Within LDA, monoclinic Cu3ScIn2O6 (space group C2/m, monoclinic) (remark: doubtful: it includes the strain energy of another functional's geometry) is found to have an E_form of -1.7 eV atom⁻¹. Within r²SCAN, tetragonal Ba2Sr4Bi3O2 (space group I4/mmm, tetragonal) (remark: doubtful: it includes the strain energy of another functional's geometry) is found to have an E_form of -1.8 eV atom⁻¹. Within HSE06, trigonal SrVZnF6 (space group P312, trigonal) is found to have an E_form of -3.3 eV atom⁻¹. Within PET-OMAD-S (machine-learned potential), Ca2Ir2In (space group P4/mbm) is found to have an E_form of -0.3 eV atom⁻¹. Within PBEsol, hexagonal Ni2Si (space group P-62m, hexagonal) is found to have an E_form of -0.6 eV atom⁻¹. Experimentally, Ni2Si (Pnma) has a formation enthalpy of -33.6 kcal/mol (298 K). Within SevenNet-l3i5+D3(BJ) (machine-learned potential), a 2D form of orthorhombic PtOF2 (space group Pca21, orthorhombic) (layer count 1) is found to have an E_form of -0.9 eV atom⁻¹. Within r²SCAN, rhombohedral Mn3Fe5 (space group R-3m, rhombohedral) (remark: not the ground state; doubtful: it includes the strain energy of another functional's geometry) is found to have an E_form of 0.7 eV atom⁻¹. LuScCu2O2SeS (space group Imm2) was studied in r²SCAN, where its E_form equals -2.1 eV atom⁻¹. Within HSE06, tetragonal Sc3Ru2Au (space group P4/mmm, tetragonal) (remark: doubtful: it includes the strain energy of another functional's geometry) is found to have an E_form of -0.9 eV atom⁻¹. monoclinic Mg2Cd2Zn4Te3Se5 (space group Pm, monoclinic) was studied in PBEsol, where its E_form equals -0.6 eV atom⁻¹. monoclinic Sc6Fe3Zn3B2C (space group C2/m, monoclinic) was studied in GAM (remark: doubtful: it includes the strain energy of another functional's geometry), where its E_form equals 0.1 eV atom⁻¹. Within r²SCAN, orthorhombic V4Cu3Ni (space group Fmm2, orthorhombic) is found to have an E_form of 0.1 eV atom⁻¹. Within r²SCAN, tetragonal MgZrSb (space group I4/mmm, tetragonal) is found to have an E_form of -0.6 eV atom⁻¹. Hf3Ti3GeSi2 (space group P-62m) was studied in r2SCAN+D3(BJ)-ATM, where its E_form equals -0.8 eV atom⁻¹. Within PBEsol, rhombohedral Pd3Au3Ag3InSn5 (space group R3, rhombohedral) is found to have an E_form of -0.2 eV atom⁻¹. wurtz-stannite AgCd2GaSe4 was studied in LDA (remark: doubtful: it includes the strain energy of another functional's geometry), where its E_form equals -0.4 eV atom⁻¹. cubic TiIrZn2 (space group F-43m, cubic) was studied in PBEsol, where its E_form equals -0.4 eV atom⁻¹. K2LiRhH6 (space group Fm-3m) was studied in HSE06, where its E_form equals -0.4 eV atom⁻¹. Within r²SCAN, rhombohedral Cu3VSeS3 (space group R3m, rhombohedral) is found to have an E_form of -0.7 eV atom⁻¹. Within MACE-MPA-0+D3(BJ) (machine-learned potential), monoclinic MgZn7SSe7 (space group Cm, monoclinic) is found to have an E_form of -0.8 eV atom⁻¹. Within HSE06, AgCd2TlS4 (space group I-42m) is found to have an E_form of -0.5 eV atom⁻¹. monoclinic Sr6SeTe5 (space group C2/m, monoclinic) was studied in PET-MAD-S 1.6+D3(BJ) (machine-learned potential), where its E_form equals -2.1 eV atom⁻¹. SrCaMgP2 (space group Cmc21) was studied in r²SCAN, where its E_form equals -1.3 eV atom⁻¹. Within PET-OMat-S (machine-learned potential), orthorhombic CdZn2STeSe (space group I212121, orthorhombic) is found to have an E_form of -0.4 eV atom⁻¹.